zinc-blende BAs, Ti_B, q = -1, 2 unpaired spins, Ti relaxed into an interstitial-vacancy-like geometry
functional: DFT-r2SCAN
smallest eigenvalue of the on-site force-constant matrix of Ti: 16.8 eV/Å²
Ti self-force constant in the principal direction of intermediate stiffness: 20.5 eV/Å²
on-site spring constant k_max of titanium in the direction of greatest stiffness: 20.5 eV/Å²

4H-SiC (space group P6_3mc), Ti_i, 4H polytype, charge state +2, spin S = 2/2
functional: DFT-r2SCAN
smallest eigenvalue of the on-site force-constant matrix of Ti: 25.7 eV/Å²
Ti self-force constant in the principal direction of intermediate stiffness: 29.9 eV/Å²
on-site spring constant k_max of titanium in the direction of greatest stiffness: 29.9 eV/Å²